Computed values

In2TeS (Ima2, #46), under uniaxial strain of +2% in the [100] direction
functional: r2SCAN
maximum distance from S to its first-shell neighbors: 2.505 Å
average transverse strain: -0.524 %

LaPbAlNbO6 (F-43m)
functional: PBE
DOS near E_F (about ±0.2 eV): 0.548 states/eV per atom